DFT results

| Compound | Case | Functional | Result |
|---|---|---|---|
| rubidium–niobium neutral-atom pair in isolation | spin-polarized (unrestricted), lowest state found | scalar-relativistic r²SCAN | net number of unpaired electrons at 1.3 Å 4; net number of unpaired electrons at 1.4 Å 4; net number of unpaired electrons at 1.5 Å 4; net number of unpaired electrons at 1.6 Å 4; net number of unpaired electrons at 1.8 Å 4; net number of unpaired electrons at 2 Å 4 |
| palladium–lanthanum neutral-atom pair in isolation | spin-polarized (unrestricted), lowest state found | scalar-relativistic r²SCAN | net number of unpaired electrons at 1.4 Å 1; net number of unpaired electrons at 1.5 Å 1; net number of unpaired electrons at 1.6 Å 1; net number of unpaired electrons at 1.8 Å 1; net number of unpaired electrons at 2 Å 1; net number of unpaired electrons at 2.2 Å 1 |